Simulation summary

Diethyl sulfide adsorbed on amorphous HfO2 surface bearing 6.7 OH groups per nm² (1.19 nm² cell) was studied in r2SCAN+rVV10 (remark: one patch of a glass that a learned potential made), where its change in surface dipole moment per simulation cell upon adsorption (positive when its positive end faces outward) equals 0.19 e Å, its ZPE correction to the adsorption energy equals 0.03 eV and its entropy change upon adsorption within the harmonic approximation, T = 250 °C, p = 1 bar equals -167 J/(mol K).
Within transition-state theory with Eckart tunneling on ωB97M-V//ωB97X-D3(BJ), the gas-phase abstraction Ru(cymene)(tmm) + H → Ru(cyclo[C(CH(CH3)2)CHCHC(CH2)CHCH])(tmm) + H2 (cymene: p-cymene, tmm: trimethylenemethane) (remark: not checked against measurements) is found to have a log10 of the reaction efficiency k/k_coll at 100 °C in the high-pressure limit of -6.2, a log10 of the reaction efficiency k/k_coll at 200 °C in the high-pressure limit of -5.5, a log10 of the reaction efficiency k/k_coll at 300 °C in the high-pressure limit of -5.0 and a log10 of the reaction efficiency k/k_coll at 400 °C in the high-pressure limit of -4.6.
Within rev-vdW-DF2, a 5-layer stack of WS2 in AbA BcB CbC BcB CaC stacking (sites lettered from the bottom, anions in capitals) (remark: not checked against measurements) is found to have a lattice constant (fixed at the monolayer value) of 3.170 Å, an areal binding energy per interlayer interface of 22.71 meV Å⁻², a potential step (top vacuum minus bottom vacuum) of -122.3 mV and an out-of-plane 2D polarisation (positive upwards) of -1.083 pC/m.
Ru(0001)-(2×2)-O (0.25 ML, hcp sites) after adsorption of 23.8 F/nm² (1.01 nm² cell) was studied in r2SCAN+rVV10 (remark: a rebuilt layer, which a real surface needn't reach), where its broken back-bond count per simulation cell equals 38.
Within HISS, normal Ge-Ge bond near the interface between Ge(001) and GeO2 (1.1 Å into the Ge from interface 1, total charge 0, reaction: Ge-Ge + H2 → Ge-H + H-Ge) (remark: one path at one site in one model; not checked against measurements) is found to have an Ea,rev of 1.84 eV.
Within ωB97M-V/SMD//B3LYP-D4 with no outer waters, [BF2(OH)(H2O)]⁰(aq) (tetrahedral, singlet) is found to have an IAO partial charge of B of 1.08 e, a mean q_IAO per F ligand of -0.51 e, an IAO charge on the hydroxide ligand of -0.39 e, an aqua ligand charge (IAO) of 0.33 e and a maximum hydrogen IAO charge of 0.463 e.
the prereaction complex for the ligand exchange NbF5(g) + SiH2Cl2(g) → NbClF4(g) + SiH2ClF(g) (singlet) was studied in ωB97X-D3(BJ), where its S_rel (298 K, 1 bar, separated reactants as zero) equals -146.0 J/(mol K) and its net charge of the first reactant fragment from Hirshfeld population analysis equals -0.15 e.
Within ωB97X-D3(BJ), gaseous TiCp2Cl2⁻ (doublet, anion of: dichlorobis(cyclopentadienyl)titanium) is found to have a Ti Hirshfeld charge of 0.27 e, a Hirshfeld partial charge on each cyclopentadienyl group of -0.26 e, a Hirshfeld partial charge on each chlorine atom of -0.38 e, a Hirshfeld atomic spin population of titanium of 0.87, a Hirshfeld spin population on each cyclopentadienyl ligand of 0.03 and a Hirshfeld spin population on each Cl atom of 0.04.
the reactant complex of the gas-phase reaction Hf(N(CH3)2)3Cp + cyclo[NHSiH2NHSiH2] → Hf(cyclo[NSiH2NHSiH2])(N(CH3)2)2Cp + HN(CH3)2 (singlet; second reactant: a molecular model of a silazane ring of two Si; surface modeled: silicon nitride) was studied in ωB97X-D3(BJ), where its d(Hf–N) for the bond broken by the reaction equals 2.08 Å, its Mayer bond index of the Hf-N bond that the reaction cleaves equals 1.05, its d(H–N) for the bond broken by the reaction equals 1.01 Å, its Mayer bond index of the H-N bond that the reaction cleaves equals 0.87, its Hf–N distance (bond formed in the reaction) equals 2.35 Å and its bond order (Mayer) of the Hf–N bond formed on going from reactants to products equals 0.48.
Within harmonic transition-state theory on rev-vdW-DF2, Cl loss from adsorbed SiH2Cl2 to give SiH2Cl* and Cl* on the Ni/Si termination of NiSi(111) in the presence of preadsorbed Si (2.6 atoms nm⁻²) (1.16 nm² cell) (remark: this method missed its lab check on clean surfaces' barriers) is found to have a 200 °C forward rate constant, log10(k/s⁻¹) of 2.5, a 300 °C forward rate constant, log10(k/s⁻¹) of 4.2, a 400 °C forward rate constant, log10(k/s⁻¹) of 5.4, a log10 of the reverse reaction rate per site in s⁻¹ at unit coverages and 300 °C of -1.7 and a log10 of the reactive sticking coefficient at 300 °C of -8.3.
Within DD-PBE0, one added water molecule (whole or as two hydroxyls) in amorphous Ga-Zn oxide (Ga:Zn = 2:1) (at a site beside a void where it rests at charge 0 as two hydroxyls, with O bonded to Ga at 1.87 Å, Zn at 2.12 Å, and O bonded to Ga at 1.92 Å, Zn at 2.05 Å, Zn at 2.16 Å, Fermi level at the conduction band minimum, against water vapour) (remark: a learned potential made the glass; not checked against measurements, and a related check on crystals missed; without dispersion; one site in one model; includes a lasting rearrangement of the glass) is found to have a formation energy of the defect in the 0 charge state of -0.95 eV.
Within a collision-limit estimate on ωB97M(2)//PBE0-D3(BJ), the gas-phase reaction WCp2H2 → WCpH2 + Cp (remark: not checked against measurements; far from the other functionals; a ground state's spin is unsure) is found to have a log10 k∞ (s⁻¹), upper bound, 200 °C of -41.6, a log10 k∞ (s⁻¹), upper bound, 300 °C of -30.4 and a log10 k∞ (s⁻¹), upper bound, 400 °C of -22.6.
An O atom (bonded to 1 In, 1 Ga and 2 Zn; 2.47 Å from the defect) at interstitial H (charge -1; as H on metal; nearest metals Zn at 1.6 Å, Zn at 1.7 Å, In at 3.2 Å, In at 3.4 Å and Zn at 3.4 Å) in amorphous InGaZnO4 of low density (5.53 g/cm³) was studied in DFT-r2SCAN (remark: such values missed their lab check; a learned potential made the glass; usually not the lowest form at this charge), where its ¹⁷O NMR quadrupolar coupling parameter C_Q equals 2.89 MHz and its asymmetry parameter of the nuclear quadrupole interaction equals 0.58.
A Hf atom (in Cl3Hf; bonded to 3 Cl, and to 2 O of the surface) of the adsorbed product of the step HfCl4 → HfCl3* + Cl* on pristine Cu2O (111) facet (coverage 0.81 per nm²) was studied in r2SCAN+rVV10 (remark: another termination may be more stable; the surface is metastable, as it has a lower form; the product may have lower forms), where its min. Hf-Cl bond distance equals 2.35 Å, its d_max(Hf–Cl) equals 2.59 Å, its shortest Hf–O_surf bond distance equals 1.92 Å, its longest Hf–O bond length to the surface equals 1.99 Å and its Δz above the uppermost heavy atom of the adsorbate-free surface equals 1.4 Å.
Within HSE06 (partly with r2SCAN force constants) + T-matrix and Boltzmann transport, a substitutional B impurity at the C site in 4H-silicon carbide (4H polytype, quasi-cubic (k) C site, charge -1, no free-carrier scattering, 1e20 defects/cm³) (remark: the same calculation in r2SCAN missed its lab check on dopants that give free carriers; the defect's scattering is probably a little low; the change in the bonds probably reaches beyond the atoms calculated) is found to have a κL (⊥ c, 300 K) of 461 W/mK and a lattice thermal conductivity along the c axis at 300 K of 376 W/mK.
Within r2SCAN + T-matrix and Boltzmann transport, an O interstitial defect in zinc-blende gallium phosphide [F-43m] (neutral, 1e20 defects/cm³) (remark: this method missed its lab check; rough, as an atom is too loosely held to be harmonic) is found to have a lattice thermal conductivity κL at 300 K with the defect modeled as a massless force-constant perturbation of 51.7 W/mK.
[Ta(O2)(OH)4(H2O)]- (solvent: water) (distorted pentagonal bipyramidal, singlet, ligand bound by 2 O; ligand, in any protonation state: peroxide) was studied in B3LYP-D4/C-PCM with no outer waters, where its d(Ta–O_ligand) equals 2.013 Å, its shortest distance from Ta to a coordinated hydroxide oxygen equals 2.001 Å, its longest Ta–OH bond length equals 2.038 Å and its distance between tantalum and the coordinated water oxygen equals 2.335 Å.
gaseous Zn(NHMe) (name: (methylamido)zinc) was studied in ωB97X-D3(BJ), where its Zn Hirshfeld charge equals 0.28 e, its Hirshfeld charge on the methylamido ligand equals -0.28 e, its Hirshfeld atomic spin population of zinc equals 0.83 and its Hirshfeld spin population on the methylamido ligand equals 0.17.
La2B3Cl [P-6m2] (r2SCAN structure) was studied in LAK + Boltzmann transport with a constant mean free path (remark: not checked against measurements), where its transverse ordinary magnetoresistance Δρ/ρ0 (three-axis mean, B × mean free path = 100 T·nm) equals 2.9 %, its transverse ordinary magnetoresistance Δρ/ρ0 (three-axis mean, B × mean free path = 1000 T·nm) equals 81 %, its longitudinal Lorentz-force magnetoresistance Δρ/ρ0 (three-axis mean, B × mean free path = 100 T nm) equals 1.5 % and its longitudinal Lorentz-force magnetoresistance Δρ/ρ0 (three-axis mean, B × mean free path = 1000 T nm) equals 26 %.
MoO2Cl2* → MoO2Cl* + Cl* on Mo(110) precovered with 7.1 NH/nm² (1.12 nm² cell) was studied in rev-vdW-DF2 (remark: this method missed its lab check on clean surfaces' barriers; the layer has a lower arrangement that the search missed; the layer rearranges into a higher form than its reference, and a lower one may exist; the search may have missed a lower arrangement of the layer), where its transition-state energy referenced to the vapour-phase reactant equals -4.16 eV and its difference in gas-referenced transition-state energy between the covered and clean surfaces (covered − clean) equals 0.33 eV.
A substitutional Sb impurity at the B site in c-boron arsenide (charge +1, 1 unpaired electron, no free-carrier scattering, 1e20 defects/cm³) was studied in HSE06 (partly with r2SCAN force constants) + T-matrix and Boltzmann transport (remark: the same calculation in r2SCAN missed its lab check on dopants that give free carriers; leaves out scattering by the defect's spin or reorientation; from a small supercell, whose images affect the defect strongly), where its lattice thermal conductivity κL at 300 K for a boundary mean free path of 20 nm equals 17.9 W/mK, its lattice thermal conductivity κL at 300 K for a boundary mean free path of 100 nm equals 43.3 W/mK and its lattice thermal conductivity κL at 300 K for a boundary mean free path of 1000 nm equals 72.3 W/mK.
Within r2SCAN+rVV10, Ca-doped polar orthorhombic Hf0.5Zr0.5O2 (Pca2₁) with Ca on 3.12% of cation sites and charge-compensating vacancies on 1.56% of O sites ((001) film at -2% biaxial strain, one quasi-random Zr16Hf15CaO63 cell) is found to have an average QTAIM atomic charge of Ca of 1.57 e, an average QTAIM atomic charge of Hf of 2.72 e, an average QTAIM atomic charge of Zr of 2.68 e and an average QTAIM atomic charge of O of -1.35 e.
Within transition-state theory with Eckart tunneling on PBE0-D3(BJ)//ωB97X-D3(BJ), the gas-phase reaction MoCl5 + SiF(OH)(OSiH3)2 → Mo(OSiF(OSiH3)2)Cl4 + HCl (second reactant: a molecular model of a silanol beside a fluoride; surface modeled: silica) (remark: not checked against measurements) is found to have a log10 of the bimolecular rate constant in cm³/(molecule·s) at 100 °C (high-pressure limit) of -17.8, a log10 of the bimolecular rate constant in cm³/(molecule·s) at 200 °C (high-pressure limit) of -17.7, a log10 of the bimolecular rate constant in cm³/(molecule·s) at 300 °C (high-pressure limit) of -17.6 and a log10 of the bimolecular rate constant in cm³/(molecule·s) at 400 °C (high-pressure limit) of -17.5.
Within DFT-r2SCAN, amorphous TiSi with one added Sn atom (relaxed from the largest voids, mean over sites) (remark: a learned potential made the glass) is found to have a Bader charge of Sn at its equilibrium site of -0.60 e, an atomic volume of Sn at its relaxed site from Bader analysis of 22.9 Å^3, a magnetic moment of Sn at rest (not at a saddle point) of 0.0 μ_B and an equilibrium distance between Sn and the closest atom of 2.64 Å.